Calculated properties

HSE06 ΔSCF gives a Si atom (bonded to 1 H at 1.61 Å and 3 Si at 2.35 to 2.37 Å; bonded to the added H; 1.5 Å into the Si from the interface) at interstitial H (charge +1; 0.7 Å into the Si from the interface) in a stack of SiO$_{2}$/Si(111) interface (remark: atoms' shifts narrowly missed their lab check; one small model of the interface; the frozen core made Si's shifts 12% too large in test molecules) a silicon 2p core-electron binding energy relative to its average inside the Si with the defect absent of 1.12 eV.